{"formula": "YH2IO6", "sg": "P21/c, No. 14", "xc": "HSE", "computed bandgap energy [eV]": 4.5}